HSE06 predicts that Al2ZnGeO6 (R3) (on the lattice of Sc2ZnGeO6) has a computed bandgap of 4.35 eV.
HSE06 gives Pb4CdSTe4 (R-3m) (at 6 GPa) a computed bandgap of 0.58 eV.
TASK predicts that CdSiAs2 (P-4m2) has a computed bandgap of 0.53 eV. When CdSiAs2 (chalcopyrite, I-42d) is measured, the band gap is 1.55 eV.
HSE06 predicts that stannite-type Cu2ZnSiS4 (remark: doubtful: the cell isn't fully relaxed) has a computed bandgap of 2.58 eV. Measurements on Cu2ZnSiS4 (β) find an optical gap of 3.2 eV (powder, approximate, absorption edge of α/β mixture, diffuse reflectance).
r2SCANh gives ordered Mg0.75Zn0.25O (Pm-3m) (-4.5% uniaxial strain along [111], other dimensions held) a computed bandgap of 4.24 eV.
HISS gives Al6PSb5 (Pmm2) a computed bandgap of 1.52 eV.
GW (G0W0 from HSE06) gives PbTi2O5 (Pmmn) a computed bandgap of 4.84 eV.
evGW@r2SCAN gives Ba2TlInBr5Cl (P1) (on the lattice of Sr2TlInBr5Cl) a computed bandgap of 5.37 eV.
PBEsol predicts that Ca2ZnRu2 (C2/m) has a computed bandgap of 0.00 eV.
HLE17 predicts that CdHgZn2Se4 (Cm) (-1% uniaxial strain along [100]) has a computed bandgap of 1.17 eV.
LDA gives Sc2SSe2 (Immm) (+3% biaxial strain in the (001) plane) a computed bandgap of 0.56 eV.
PBEsol gives ordered Ge0.125Si0.875 (Pmm2) (+3% uniaxial strain along [001], other dimensions held) a computed bandgap of 0.32 eV.